* As1 H1 Ni1 Sr1 in P4/nmm, tetragonal: DFT-r2SCAN electrons per atom (filled shells, Ni 3d) 8.9, band centre from the Fermi level (filled shells, Ni 3d) -2.21 eV, electrons per atom (filled shells, As 4s) 1.7, band centre from the Fermi level (filled shells, As 4s) -11.67 eV, electrons per atom (filled shells, As 4p) 4.1, band centre from the Fermi level (filled shells, As 4p) -3.73 eV
* Bi12 Ni4 Sr1 in Im-3, cubic: r2SCAN+rVV10 electrons per atom (filled shells, Ni 3d) 8.9, band centre from the Fermi level (filled shells, Ni 3d) -2.05 eV, electrons per atom (filled shells, Bi 6s) 1.9, band centre from the Fermi level (filled shells, Bi 6s) -11.09 eV, electrons per atom (filled shells, Bi 6p) 3.3, band centre from the Fermi level (filled shells, Bi 6p) -3.02 eV
* FeTaTe2 in P21/c: r2SCAN+rVV10 electrons per atom (filled shells, Te 5p) 4.3, band centre from the Fermi level (filled shells, Te 5p) -3.69 eV
* Ce5 N8 Th3 in R-3m, rhombohedral: DFT-r2SCAN electrons per atom (filled shells, Th 5f) 0.6, band centre from the Fermi level (filled shells, Th 5f) -2.57 eV, electrons per atom (filled shells, N 2p) 3.9, band centre from the Fermi level (filled shells, N 2p) -3.16 eV